Computed values

Task: estimate the r²SCAN+rVV10 result for vacancy-compensated Mg-doped ZrO₂ (monoclinic, P21/c) with 6.25% Mg on cation sites and 3.12% vacancies on O sites (on a (001) polar-phase template at +2% epitaxial strain, in its own energetically favored orientation, one Zr₃₀Mg₂O₆₂ quasirandom configuration) (remark: not checked against measurements).
Answer: energy relative to the polar Pca21 film -69.3 meV per formula unit

Task: estimate the r²SCAN+rVV10 result for polar Pca2₁ HfO₂ containing Sc on 12.5% of cation sites together with compensating O-site vacancies on 3.12% of O sites (on a (001) polar-phase template at -2% epitaxial strain, in its own energetically favored orientation, one Hf₂₈Sc₄O₆₂ quasirandom configuration) (remark: not checked against measurements).
Answer: energy relative to the polar Pca21 film -24.9 meV per formula unit

Task: estimate the r²SCAN+rVV10 result for vacancy-compensated Mg-doped Hf₀.₅Zr₀.₅O₂ (monoclinic, P21/c) with 6.25% Mg on cation sites and 3.12% vacancies on O sites (on a (001) polar-phase template at 0% epitaxial strain, in its own energetically favored orientation, one Hf₁₅Zr₁₅Mg₂O₆₂ quasirandom configuration) (remark: not checked against measurements).
Answer: energy relative to the polar Pca21 film -32.6 meV per formula unit

Q: What does GGA-PBEsol give for polar Pca2₁ HfO₂ containing Gd on 6.25% of cation sites together with compensating O-site vacancies on 1.56% of O sites (on a (111) polar-phase template at -3% epitaxial strain, in its own energetically favored orientation, one Hf₃₀Gd₂O₆₃ quasirandom configuration) (remark: not checked against measurements)?
A: The energy relative to the polar Pca21 film is -3.9 meV per formula unit.

Task: estimate the HSE06 on r²SCAN+rVV10 geometries result for polar Pca2₁ ZrO₂ containing Ga on 12.5% of cation sites together with compensating O-site vacancies on 3.12% of O sites (on a (111) polar-phase template at +2% epitaxial strain, in its own energetically favored orientation, one Zr₂₈Ga₄O₆₂ quasirandom configuration) (remark: not checked against measurements; the polar phase is strongly distorted; the best-oriented polar phase is strongly distorted).
Answer: energy relative to the polar Pca21 film -1.4 meV per formula unit

Task: estimate the LDA result for antipolar orthorhombic (Pbca) HfO2 with La on 6.25% of the cation sites and compensating vacancies on 1.56% of the O sites (clamped to the polar phase's (001) plane at 0% biaxial strain, in its own lowest orientation, one quasi-random Hf30La2O63 cell) (remark: not checked against measurements).
Answer: energy relative to the polar Pca21 film -9.9 meV per formula unit

Task: estimate the r²SCAN+rVV10 result for polar Pca2₁ orthorhombic Hf₀.₅Zr₀.₅O₂ (on a (101) polar-phase template at -2% epitaxial strain, in its own energetically favored orientation, one Hf₁₆Zr₁₆O₆₄ quasirandom configuration) (remark: not checked against measurements).
Answer: energy relative to the polar Pca21 film 0.0 meV per formula unit

Task: estimate the GGA-PBEsol result for antipolar orthorhombic (Pbca) Hf0.5Zr0.5O2 with Y on 12.5% of the cation sites and compensating vacancies on 3.12% of the O sites (clamped to the polar phase's (111) plane at 0% biaxial strain, in its own lowest orientation, one quasi-random Hf14Zr14Y4O62 cell) (remark: not checked against measurements).
Answer: energy relative to the polar Pca21 film -1.5 meV per formula unit

Task: estimate the GGA-PBEsol result for polar Pca2₁ ZrO₂ containing Ga on 6.25% of cation sites together with compensating O-site vacancies on 1.56% of O sites (on a (001) polar-phase template at -1% epitaxial strain, in its own energetically favored orientation, one Zr₃₀Ga₂O₆₃ quasirandom configuration) (remark: not checked against measurements).
Answer: energy relative to the polar Pca21 film 0.0 meV per formula unit

Q: What does GGA-PBEsol give for non-polar orthorhombic (Pbcn) HfO2 with Ba on 6.25% of the cation sites and compensating vacancies on 3.12% of the O sites (clamped to the polar phase's (111) plane at +2% biaxial strain, in its own lowest orientation, one quasi-random Hf30Ba2O62 cell) (remark: not checked against measurements)?
A: The energy relative to the polar Pca21 film is 48.4 meV per formula unit.

Q: What does r²SCAN give for charge-compensated Be-doped tetragonal Hf₀.₅Zr₀.₅O₂ (P42/nmc) with Be on 3.12% of cation sites and vacancies on 1.56% of O sites (on a (111) polar-phase template at +2% epitaxial strain, in its own energetically favored orientation, one Zr₁₆Hf₁₅BeO₆₃ quasirandom configuration) (remark: the same calculation in r2SCAN+rVV10 missed its lab check; the tetragonal cell is distorted, and is tetragonal only on average)?
A: The energy relative to the polar Pca21 film is -2.1 meV per formula unit.

Task: estimate the HSE06 on r²SCAN+rVV10 geometries result for tetragonal (P42/nmc) HfO₂ doped with 12.5 at.% Ce (cation basis) (on a (111) polar-phase template at -2% epitaxial strain, in its own energetically favored orientation, one Hf₂₈Ce₄O₆₄ quasirandom configuration) (remark: the same calculation in r2SCAN+rVV10 missed its lab check; the tetragonal cell is distorted, and is tetragonal only on average).
Answer: energy relative to the polar Pca21 film 10.3 meV per formula unit

Task: estimate the GGA-PBEsol result for polar orthorhombic (Pca21) Hf0.5Zr0.5O2 with Er on 6.25% of the cation sites and compensating vacancies on 1.56% of the O sites (clamped to the polar phase's (111) plane at -2% biaxial strain, in its own lowest orientation, one quasi-random Hf15Zr15Er2O63 cell) (remark: not checked against measurements).
Answer: energy relative to the polar Pca21 film -0.6 meV per formula unit

Q: What does HSE06 on r²SCAN+rVV10 geometries give for Sn-doped monoclinic Hf₀.₅Zr₀.₅O₂ (P21/c) with 6.25% of cation sites substituted (on a (001) polar-phase template at 0% epitaxial strain, in its own energetically favored orientation, one Hf₁₅Zr₁₅Sn₂O₆₄ quasirandom configuration) (remark: not checked against measurements)?
A: The energy relative to the polar Pca21 film is -49.3 meV per formula unit.

Task: estimate the HSE06 on r²SCAN+rVV10 geometries result for (Al, Ta):Hf₀.₅Zr₀.₅O₂, antipolar orthorhombic Pbca, Al/(all cations) = 6.25%, Ta/(all cations) = 6.25% (on a (001) polar-phase template at -2% epitaxial strain, in its own energetically favored orientation, one Hf₁₄Zr₁₄Al₂Ta₂O₆₄ quasirandom configuration) (remark: not checked against measurements).
Answer: energy relative to the polar Pca21 film -9.2 meV per formula unit

Task: estimate the r²SCAN+rVV10 result for vacancy-compensated Gd-doped ZrO₂ (monoclinic, P21/c) with 12.5% Gd on cation sites and 3.12% vacancies on O sites (on a (001) polar-phase template at 0% epitaxial strain, in its own energetically favored orientation, one Zr₂₈Gd₄O₆₂ quasirandom configuration) (remark: not checked against measurements; a more distorted form of the stress-free polar phase is lower).
Answer: energy relative to the polar Pca21 film -19.7 meV per formula unit

Q: What does GGA-PBEsol give for monoclinic (P21/c) HfO2 with Ca on 6.25% of the cation sites and compensating vacancies on 3.12% of the O sites (clamped to the polar phase's (001) plane at -2% biaxial strain, in its own lowest orientation, one quasi-random Hf30Ca2O62 cell) (remark: not checked against measurements)?
A: The energy relative to the polar Pca21 film is -25.6 meV per formula unit.

Task: estimate the GGA-PBEsol result for antipolar orthorhombic (Pbca) Hf0.5Zr0.5O2 with Gd on 12.5% of the cation sites and compensating vacancies on 3.12% of the O sites (clamped to the polar phase's (111) plane at -2% biaxial strain, in its own lowest orientation, one quasi-random Hf14Zr14Gd4O62 cell) (remark: not checked against measurements).
Answer: energy relative to the polar Pca21 film 6.4 meV per formula unit

Q: What does GGA-PBEsol give for charge-compensated Ba-doped tetragonal ZrO₂ (P42/nmc) with Ba on 6.25% of cation sites and vacancies on 3.12% of O sites (on a (001) polar-phase template at -2% epitaxial strain, in its own energetically favored orientation, one Zr₃₀Ba₂O₆₂ quasirandom configuration) (remark: the same calculation in r2SCAN+rVV10 missed its lab check; the tetragonal cell is distorted, and is tetragonal only on average)?
A: The energy relative to the polar Pca21 film is -8.0 meV per formula unit.

Q: What does GGA-PBEsol give for Sc-doped antipolar orthorhombic Pbca HfO₂ with 6.25% Sc on the cation sites and 1.56% charge-compensating O vacancies on the O sites (on a (001) polar-phase template at 0% epitaxial strain, in its own energetically favored orientation, one Hf₃₀Sc₂O₆₃ quasirandom configuration) (remark: not checked against measurements)?
A: The energy relative to the polar Pca21 film is -11.7 meV per formula unit.

Q: What does r²SCAN give for polar Pca2₁ HfO₂ containing Gd on 12.5% of cation sites together with compensating O-site vacancies on 3.12% of O sites (on a (111) polar-phase template at +2% epitaxial strain, in its own energetically favored orientation, one Hf₂₈Gd₄O₆₂ quasirandom configuration) (remark: not checked against measurements)?
A: The energy relative to the polar Pca21 film is 0.0 meV per formula unit.

Q: What does HSE06 on r²SCAN+rVV10 geometries give for monoclinic (P21/c) ZrO2 with Ti on 12.5% of the cation sites (clamped to the polar phase's (111) plane at 0% biaxial strain, in its own lowest orientation, one quasi-random Zr28Ti4O64 cell) (remark: not checked against measurements; the monoclinic phase is strongly distorted)?
A: The energy relative to the polar Pca21 film is -10.9 meV per formula unit.

Q: What does r²SCAN give for Er-doped antipolar orthorhombic Pbca HfO₂ with 6.25% Er on the cation sites and 1.56% charge-compensating O vacancies on the O sites (on a (111) polar-phase template at -2% epitaxial strain, in its own energetically favored orientation, one Hf₃₀Er₂O₆₃ quasirandom configuration) (remark: not checked against measurements)?
A: The energy relative to the polar Pca21 film is -14.7 meV per formula unit.

Q: What does GGA-PBEsol give for vacancy-compensated Be-doped ZrO₂ (monoclinic, P21/c) with 3.12% Be on cation sites and 1.56% vacancies on O sites (on a (001) polar-phase template at 0% epitaxial strain, in its own energetically favored orientation, one Zr₃₁BeO₆₃ quasirandom configuration) (remark: not checked against measurements)?
A: The energy relative to the polar Pca21 film is -55.9 meV per formula unit.

Q: What does r²SCAN+rVV10 give for charge-compensated La-doped tetragonal ZrO₂ (P42/nmc) with La on 6.25% of cation sites and vacancies on 1.56% of O sites (on a (111) polar-phase template at -2% epitaxial strain, in its own energetically favored orientation, one Zr₃₀La₂O₆₃ quasirandom configuration) (remark: this method missed its lab check)?
A: The energy relative to the polar Pca21 film is -25.6 meV per formula unit.

Task: estimate the r²SCAN result for P21/c ZrO₂ (epitaxially strained to the (101) plane of the polar phase at -1% biaxial strain, in its own lowest-energy orientation) (remark: not checked against measurements; the monoclinic phase is strongly distorted).
Answer: energy relative to the polar Pca21 film 38.1 meV per formula unit

Q: What does HSE06 on r²SCAN+rVV10 geometries give for polar orthorhombic Hf₀.₅Zr₀.₅O₂ with Ti substituting for 12.5% of the cations (on a (111) polar-phase template at +2% epitaxial strain, in its own energetically favored orientation, one Hf₁₄Zr₁₄Ti₄O₆₄ quasirandom configuration) (remark: not checked against measurements)?
A: The energy relative to the polar Pca21 film is 0.0 meV per formula unit.

Q: What does r²SCAN give for (La, Nb) co-doped monoclinic ZrO₂ (P21/c) with 6.25% La and 6.25% Nb on the cation sites (on a (001) polar-phase template at -2% epitaxial strain, in its own energetically favored orientation, one Zr₂₈La₂Nb₂O₆₄ quasirandom configuration) (remark: not checked against measurements)?
A: The energy relative to the polar Pca21 film is -22.6 meV per formula unit.